First-principles data

Formula  Symmetry  System  Theory  Result
BeGeAsP  Cc  -  HSE06 with spin-orbit coupling where it matters, at 300 K  hole density-of-states effective mass (HSE06) 0.39 m₀
AlAcO₃  No. 221  carriers: holes  HSE06 with spin-orbit coupling where it matters, at 300 K  hole density-of-states effective mass (HSE06) 2.41 m₀
PtCa₂N₂  No. 71  -  HSE06  hole density-of-states effective mass (HSE06) 2.10 m₀; hole Fermi surface complexity factor (HSE06) 5.0; HSE06 hole effective mass along the lightest direction 0.44 m₀; HSE06 hole effective mass along the heaviest direction 2.13 m₀; smallest HSE06 direct gap between the top two valence bands near the band edge 1.30 eV; assured valence-band Fermi surface complexity factor N_v*K* from HSE06 1.2
AlGaP₂  No. 115  -  HSE06  hole density-of-states effective mass (HSE06) 0.96 m₀; hole Fermi surface complexity factor (HSE06) 2.1; HSE06 hole effective mass along the lightest direction 0.57 m₀; HSE06 hole effective mass along the heaviest direction 0.62 m₀; smallest HSE06 direct gap between the top two valence bands near the band edge 0.02 eV; assured valence-band Fermi surface complexity factor N_v*K* from HSE06 2.1
thortveitite (scandium pyrosilicate)  No. 12  -  HSE06 with spin-orbit coupling where it matters, at 300 K  hole density-of-states effective mass (HSE06) 5.52 m₀
BeMgTe₂  No. 122  -  HSE06 with spin-orbit coupling where it matters, at 300 K  hole density-of-states effective mass (HSE06) 0.68 m₀
tetragonal yttrium oxide fluoride  -  -  HSE06 with spin-orbit coupling where it matters, at 300 K  hole density-of-states effective mass (HSE06) 8.66 m₀
Ga₄Se₃S  No. 186  -  HSE06 with spin-orbit coupling where it matters, at 300 K  hole density-of-states effective mass (HSE06) 0.78 m₀
BiAl2S4  P4/nnc  -  HSE06 with spin-orbit coupling where it matters, at 300 K  hole density-of-states effective mass (HSE06) 2.43 m₀
calcium ferrite-type strontium indium oxide  -  -  HSE06 with spin-orbit coupling where it matters, at 300 K  hole density-of-states effective mass (HSE06) 12.70 m₀
Sn₄TiO₁₀  No. 2  -  HSE06 with spin-orbit coupling where it matters, at 300 K  hole density-of-states effective mass (HSE06) 1.60 m₀
PbGe₂I₆  No. 166  -  HSE06  hole density-of-states effective mass (HSE06) 0.90 m₀; hole Fermi surface complexity factor (HSE06) 0.7; HSE06 hole effective mass along the lightest direction 0.94 m₀; HSE06 hole effective mass along the heaviest direction 1.98 m₀; smallest HSE06 direct gap between the top two valence bands near the band edge 0.20 eV; assured valence-band Fermi surface complexity factor N_v*K* from HSE06 0.7
Ba4Zr3TiO12  P4/mmm  carriers: holes  HSE06 with spin-orbit coupling where it matters, at 300 K  hole density-of-states effective mass (HSE06) 7.69 m₀
InCdAgS₃  No. 8  -  HSE06 with spin-orbit coupling where it matters, at 300 K  hole density-of-states effective mass (HSE06) 2.68 m₀
GaOF  No. 31  -  HSE06 with spin-orbit coupling where it matters, at 300 K  hole density-of-states effective mass (HSE06) 2.29 m₀
defect chalcopyrite Al₂HgTe₄  -  -  HSE06 with spin-orbit coupling where it matters, at 300 K  hole density-of-states effective mass (HSE06) 0.48 m₀
AlCuSeS  No. 24  -  HSE06 with spin-orbit coupling where it matters, at 300 K  hole density-of-states effective mass (HSE06) 1.15 m₀
InCuSiSe₄  No. 82  -  HSE06 with spin-orbit coupling where it matters, at 300 K  hole density-of-states effective mass (HSE06) 0.57 m₀
BiGa₂P  No. 122  carriers: holes  HSE06 with spin-orbit coupling where it matters, at 300 K  hole density-of-states effective mass (HSE06) 0.24 m₀
BeCdSn2P4  I-4  -  HSE06 with spin-orbit coupling where it matters, at 300 K  hole density-of-states effective mass (HSE06) 0.47 m₀
tetradymite-type Sb₂Te₂Se  -  -  HSE06 with spin-orbit coupling where it matters, at 300 K  hole density-of-states effective mass (HSE06) 0.06 m₀
Ga₂InN₃  No. 36  -  HSE06  hole density-of-states effective mass (HSE06) 1.97 m₀; hole Fermi surface complexity factor (HSE06) 1.7; HSE06 hole effective mass along the lightest direction 1.31 m₀; HSE06 hole effective mass along the heaviest direction 1.56 m₀; smallest HSE06 direct gap between the top two valence bands near the band edge 0.01 eV; assured valence-band Fermi surface complexity factor N_v*K* from HSE06 1.7
CdCa₂SrO₄  No. 65  -  HSE06 with spin-orbit coupling where it matters, at 300 K  hole density-of-states effective mass (HSE06) 3.70 m₀